| formula | symmetry | theory | result |
|---|---|---|---|
| Cs₂LiF₃ | C2/m | DFT-r2SCAN | energy above the convex hull 10 meV atom⁻¹; atomisation energy per atom 3.88 eV/atom; mass density 4.42 g/cm3 |
| Ca₂Zn₃ | Cmcm | DFT-r2SCAN | per-atom electron population of the occupied Zn(3d) states 10; zinc 3d band centre (filled states only, Fermi level at zero) -7.32 eV |
| Mg₃Ru₂ | P4₁32 | DFT-r2SCAN | CIE L* 81; CIELAB a* (+ red, − green) -1; b* (CIELAB color) -1; C* (CIELAB color) 1 |
| VCr₁₄Fe | Cmmm | DFT-r2SCAN | saturation magnetisation μ_0M_s 0.059 T; spin polarization of the density of states at the Fermi level 53 % |
| ScTiIn₂ | P4/mmm | DFT-r2SCAN | optical reflectivity R at 450 nm 47 %; optical reflectivity R at 550 nm 47 %; optical reflectivity R at 633 nm 46 %; optical reflectivity R at 650 nm 47 % |
| ScHfWO₆ | P4₂nm | r²SCAN+U | per-atom electron population of the occupied Sc(3d) states 1.1; centroid of the occupied Sc 3d PDOS (E_VBM = 0) -4.36 eV; per-atom electron population of the occupied Hf(5d) states 1.6; centroid of the occupied Hf 5d PDOS (E_VBM = 0) -4.87 eV; per-atom electron population of the occupied W(5d) states 3.2; centroid of the occupied W 5d PDOS (E_VBM = 0) -4.76 eV |
| Cu5Si2 | Cmcm | DFT-r2SCAN | hyperbolic window width 0.00 eV; absorptive part ε2 of the interband dielectric function averaged from 800 to 2500 nm 30 |
| Gd₄GeO₈ | Pnma | DFT-r2SCAN | bulk modulus B 122 GPa |